DFT results

When an antiparallel bilayer of SnSe2 in AbC AcB stacking (sites lettered from the bottom, anions in capitals, doped by two symmetric gates, carriers at 300 K, atoms held fixed) is calculated with rev-vdW-DF2 (remark: not checked against measurements), the fraction of carriers in layer 1 from the bottom at an electron density of 0.3×10¹³ cm⁻² is 0.34, the fraction of carriers in layer 2 from the bottom at an electron density of 0.3×10¹³ cm⁻² is 0.66, the fraction of carriers in layer 1 from the bottom at an electron density of 1×10¹³ cm⁻² is 0.35, the fraction of carriers in layer 2 from the bottom at an electron density of 1×10¹³ cm⁻² is 0.65, the fraction of carriers in layer 1 from the bottom at an electron density of 3×10¹³ cm⁻² is 0.38 and the fraction of carriers in layer 2 from the bottom at an electron density of 3×10¹³ cm⁻² is 0.62.

We ran rev-vdW-DF2 with spin-orbit coupling on a 4-layer-thick WS$_{2}$ sheet with an AbA-BcB-CaC-AbA stacking arrangement (registry given bottom first, anions in caps, symmetric dual-gate FET doping, electronic T = 300 K, frozen ions) (remark: not checked against measurements) and found that its fraction of carriers in layer 1 from the bottom at an electron density of 0.3×10¹³ cm⁻² is 0.35, its fraction of carriers in layer 2 from the bottom at an electron density of 0.3×10¹³ cm⁻² is 0.39, its fraction of carriers in layer 3 from the bottom at an electron density of 0.3×10¹³ cm⁻² is 0.21, its fraction of carriers in layer 4 from the bottom at an electron density of 0.3×10¹³ cm⁻² is 0.05, its fraction of carriers in layer 1 from the bottom at an electron density of 1×10¹³ cm⁻² is 0.34 and its fraction of carriers in layer 2 from the bottom at an electron density of 1×10¹³ cm⁻² is 0.36.

When a parallel bilayer of MoSe2 on WSe2 in AbA BcB stacking (sites lettered from the bottom, anions in capitals, strained to a common lattice, doped by two symmetric gates, carriers at 300 K, atoms held fixed) is calculated with rev-vdW-DF2 (remark: not checked against measurements), the fraction of carriers in layer 1 from the bottom at an electron density of 0.3×10¹³ cm⁻² is 0.32, the fraction of carriers in layer 2 from the bottom at an electron density of 0.3×10¹³ cm⁻² is 0.68, the fraction of carriers in layer 1 from the bottom at an electron density of 1×10¹³ cm⁻² is 0.33, the fraction of carriers in layer 2 from the bottom at an electron density of 1×10¹³ cm⁻² is 0.67, the fraction of carriers in layer 1 from the bottom at an electron density of 3×10¹³ cm⁻² is 0.36 and the fraction of carriers in layer 2 from the bottom at an electron density of 3×10¹³ cm⁻² is 0.64.

We ran rev-vdW-DF2 with spin-orbit coupling on a stack of two α-In$_{2}$Se$_{3}$-type In$_{2}$S$_{3}$ quintuple layers in the AcBbA BcCaB configuration with their tetrahedrally coordinated sides toward the van der Waals gap (registry given bottom first, anions in caps, symmetric dual-gate FET doping, electronic T = 300 K, frozen ions) (remark: not checked against measurements) and found that its fraction of carriers in layer 1 from the bottom at an electron density of 0.3×10¹³ cm⁻² is 0.48, its fraction of carriers in layer 2 from the bottom at an electron density of 0.3×10¹³ cm⁻² is 0.52, its fraction of carriers in layer 1 from the bottom at an electron density of 1×10¹³ cm⁻² is 0.48, its fraction of carriers in layer 2 from the bottom at an electron density of 1×10¹³ cm⁻² is 0.52, its fraction of carriers in layer 1 from the bottom at an electron density of 3×10¹³ cm⁻² is 0.48 and its fraction of carriers in layer 2 from the bottom at an electron density of 3×10¹³ cm⁻² is 0.52.

We ran DFT (LDA) on a parallel bilayer of WSe2 in AbA BcB stacking (sites lettered from the bottom, anions in capitals, doped by two symmetric gates, carriers at 300 K, atoms held fixed) (remark: not checked against measurements) and found that its fraction of carriers in layer 1 from the bottom at an electron density of 0.3×10¹³ cm⁻² is 0.59, its fraction of carriers in layer 2 from the bottom at an electron density of 0.3×10¹³ cm⁻² is 0.41, its fraction of carriers in layer 1 from the bottom at an electron density of 1×10¹³ cm⁻² is 0.58, its fraction of carriers in layer 2 from the bottom at an electron density of 1×10¹³ cm⁻² is 0.42, its fraction of carriers in layer 1 from the bottom at an electron density of 3×10¹³ cm⁻² is 0.57 and its fraction of carriers in layer 2 from the bottom at an electron density of 3×10¹³ cm⁻² is 0.43.

When an antiparallel bilayer of WS2 on MoS2 in AbA BaB stacking (sites lettered from the bottom, anions in capitals, strained to a common lattice, doped by two symmetric gates, carriers at 300 K, atoms held fixed) is calculated with DFT (LDA) (remark: not checked against measurements), the fraction of carriers in layer 1 from the bottom at an electron density of 0.3×10¹³ cm⁻² is 0.71, the fraction of carriers in layer 2 from the bottom at an electron density of 0.3×10¹³ cm⁻² is 0.29, the fraction of carriers in layer 1 from the bottom at an electron density of 1×10¹³ cm⁻² is 0.70, the fraction of carriers in layer 2 from the bottom at an electron density of 1×10¹³ cm⁻² is 0.30, the fraction of carriers in layer 1 from the bottom at an electron density of 3×10¹³ cm⁻² is 0.67 and the fraction of carriers in layer 2 from the bottom at an electron density of 3×10¹³ cm⁻² is 0.33.